Simulation summary

| Formula | Space group | Case | Functional | Remark | Conduction-band effective mass [m₀] | experimental value |
|---|---|---|---|---|---|---|
| Ga₂S₃ (digallium trisulfide) | R3̄c | - | PBEsol | - | 0.08 | - |
| B2 N1 P1 | I4̄2d | +1.5% biaxial strain parallel to (110) | vdW-DF-C09 | - | 0.34 | - |
| indium gallium aluminum nitride (InGaAl₂N₄) | P4̄2m | - | LDA | - | 0.22 | - |
| rock-salt CsF | Fm-3m | at 6 GPa | r2SCAN | - | 0.54 | - |
| β-cristobalite silicon(IV) oxide | I4̄2d | +2% biaxial strain parallel to (001) | LDA | - | 0.56 | SiO2 (amorphous): electron mass 0.5 m_e (film, tunnelling effective mass, thermally grown thin oxide, Fowler-Nordheim tunnelling) |
| zinc-blende ZnSe | F-43m | at 1 GPa | AM05 | - | 0.10 | ZnSe (cubic, F-43m) at ambient pressure: electron mass 0.16 m_e |
| Ge1 Mg2 O6 Si1 | R3 | - | BLYP+D3(BJ) | - | 0.42 | - |
| NaCl-type barium monosulfide | - | biaxially strained by +1% in the (001) plane, cell otherwise fixed | r2SCAN | doubtful | 0.45 | - |
| ordered Ga₀.₅Al₀.₅P | P4̄m2 | -2% biaxial strain parallel to (001) | PBEsol | - | 0.43 | - |
| AlInN2 | R-3m | - | r2SCAN | - | 0.20 | - |
| potassium yttrium sulfide (KYS₂) | R3̄m | - | PBEsol | - | 0.54 | - |
| wurtzite zinc monoxide | P6₃mc | biaxially strained by +1.6% in the (0001) plane, cell otherwise fixed | PBE | - | 0.14 | unstrained ZnO (wurtzite, P63mc): electron mass 0.28 m_e (isotropic) |
| cristobalite-type boron arsenate | I4̄ | - | PBEsol | - | 0.67 | - |
| GaB2N2P | P3m1 | - | r2SCAN | - | 0.41 | - |
| MgGeN₂ (magnesium germanium nitride) | R3̄m | - | PBE+rVV10L+U | - | 0.40 | - |
| magnesium calcium oxide (MgCaO₂) | R3̄m | - | LDA | - | 0.68 | - |